Computed values

Formula, Symmetry, System, Method, ¹³C isotropic hyperfine parameter a_iso [MHz], Dipolar ¹³C hyperfine coupling constant T (A∥ = a_iso + 2T) [MHz], N↑ − N↓ in the atom's Voronoi cell [electrons], Local s-channel spin population (PAW-sphere projection) [electrons], l = 1 component of the spin population in the atom's PAW sphere [electrons]
4H-SiC, P63mc, "interstitial W, 4H polytype, charge +3, spin 1/2, about Cs symmetry, nucleus: C with 4 Si at 1.89 to 2.04 Å and 1 W at 2.17 Å, 2.17 Å from the atom with the most spin, mean of 2 alike", DFT-HSE06, 1.80, 5.58, 0.057, 0.001, 0.027